We ran HSE06+D3(BJ) on TiMoS<sub>3</sub>Se [P3m1] (remark: without LO-TO splitting) and found that its highest zone-center phonon is 458 cm⁻¹. We ran rVV10 on tin selenide (SnSe<sub>2</sub>) [R-3m] (at 6 GPa) (remark: without LO-TO splitting) and found that its highest zone-center phonon is 234 cm⁻¹. When intermetallic RhAl<sub>3</sub> [Cmcm] is calculated with hybrid DFT (HSE06), the density of states within about 0.2 eV of the Fermi level is 0.217 states/eV per atom. We ran DFT (PBEsol) on cesium lithium aluminum chloride (Cs<sub>2</sub>LiAlCl<sub>6</sub>) [Fm-3m] and found that its bulk modulus is 25 GPa.